triclinic MnRuO₃(SO₄) (No. 2) by r2SCAN+U+rVV10 => largest atomic moment 4.05 μB, magnetisation 0.00 T, lead of parallel spins over the best other order -1 meV per magnetic atom
trigonal CuSi₃ (No. 164), spin-paired calculation by DFT-r2SCAN => formation energy 0.01 eV/atom
SrNbVO6 (P21/c) by DFT-r2SCAN => volume 16.8 Å³/atom
Sn2GeSi (P4/nmm) by DFT-r2SCAN => calculated band gap 0.00 eV
orthorhombic Sr₂ZnSiS₅ (No. 61) by DFT-r2SCAN => formation energy -1.60 eV/atom
BiIn3Te6 (P-31m) by r2SCAN+rVV10 => net magnetic moment 0.00 μB/atom
orthorhombic MgSc₂S₄ (No. 65) by DFT-r2SCAN => bulk modulus 79 GPa
orthorhombic AlGe₂MoN₅ (No. 36) by DFT-r2SCAN => cohesive energy 5.14 eV/atom